DFT results

## Cu₃SbTe₃Se [Cm, #8]
SG4 results
remark: doubtful: it includes the strain energy of another functional's geometry
mixing enthalpy with respect to I4̄2m Cu₃SbSe₄ and I4̄2m Cu₃SbTe₄: 5.599 meV per atom